DFT results

At the PBE+D3 level, Ba4SrCdO6 in Pmmm (remark: doubtful: the cell and its end members may not have kept one structure) shows an energy of mixing ΔE_mix (reference states: Sr5CdO6 and Ba5CdO6, both in space group Pmmm) of 7.338 meV per atom.
At the PBE+D3 level, Ba2Sr3CdO6 in Pmm2 (remark: doubtful: the cell and its end members may not have kept one structure) shows an energy of mixing ΔE_mix (reference states: Sr5CdO6 and Ba5CdO6, both in space group Pmmm) of 19.96 meV per atom.
According to PBEsol, Ba3Sr2CdO6 in Pmmm (remark: doubtful: the cell and its end members may not have kept one structure) has an energy of mixing ΔE_mix (reference states: Sr5CdO6 and Ba5CdO6, both in space group Pmmm) of 53.56 meV per atom.